Simulation summary

| compound | case | method | remark | homogeneous-switching coercive field from the path's steepest slope, forward [MV/cm] | theoretical intrinsic coercivity from the steepest slope of the polarization-reversal path, backward [MV/cm] |
|---|---|---|---|---|---|
| polar o-Hf₀.₅Zr₀.₅O₂ with 3.12% of the cations replaced by Ba and 1.56% of the O sites left vacant as compensation | (111) film at 0% biaxial strain, one quasi-random Zr16Hf15BaO63 cell, uniform polarization reversal through the tetragonal structure | r2SCAN+rVV10 | this method missed its lab check; real films switch at far lower fields | 12.3 | 5.5 |
| wurtzite AlN with Y on 33.3% of the cation sites | (0001) film at -1% biaxial strain, one quasi-random Al32Y16N48 cell, uniform polarization reversal through the layered hexagonal structure | r2SCAN+rVV10 | this method missed its lab check; real films switch at far lower fields | 34.6 | 35.0 |
| polar Pca2₁ HfO₂ with cation-site fractions of 6.25% Ca and 12.5% Nb | stress-free, one quasi-random Hf26Nb4Ca2O64 cell, uniform polarization reversal with the polar and spacer layers swapping roles | GGA-PBEsol | the same calculation in r2SCAN+rVV10 missed its lab check; another path to the same state is lower; real films switch at far lower fields | 11.1 | 10.8 |
| polar Pca2₁ Hf₀.₅Zr₀.₅O₂ with cation-site fractions of 6.25% La and 6.25% Ta | (001) film at 0% biaxial strain, one quasi-random Hf14Zr14La2Ta2O64 cell, uniform polarization reversal with oxygen crossing the cation planes, through Pbcm | r²SCAN | the same calculation in r2SCAN+rVV10 missed its lab check; real films switch at far lower fields | 16.7 | 16.1 |
| GaN (wurtzite), Zn content 16.7% and Si content 16.7% of cation sites | (0001) film at 0% biaxial strain, one quasi-random Ga32Zn8Si8N48 cell, uniform polarization reversal through the layered hexagonal structure | LDA | the same calculation in r2SCAN+rVV10 missed its lab check; real films switch at far lower fields | 46.0 | 46.6 |
| AlN (wurtzite), Hf content 6.25% of cation sites, compensating cation vacancies 2.08% of cation sites | (0001) film at -1% biaxial strain, one quasi-random Al44Hf3N48 cell, uniform polarization reversal through the layered hexagonal structure | r²SCAN | the same calculation in r2SCAN+rVV10 missed its lab check; real films switch at far lower fields | 34.6 | 34.5 |
| wurtzite ZnO with Ca on 8.33% of the cation sites | (0001) film at +1% biaxial strain, one quasi-random Zn44Ca4O48 cell, uniform polarization reversal through the layered hexagonal structure | GGA-PBEsol | the same calculation in r2SCAN+rVV10 missed its lab check; real films switch at far lower fields | 21.3 | 21.3 |
| wurtzite GaN with Zn on 16.7% of the cation sites and Zr on 16.7% of the cation sites | (0001) film at +2% biaxial strain, one quasi-random Ga32Zn8Zr8N48 cell, uniform polarization reversal through the layered hexagonal structure | r²SCAN | the same calculation in r2SCAN+rVV10 missed its lab check; real films switch at far lower fields | 24.4 | 24.2 |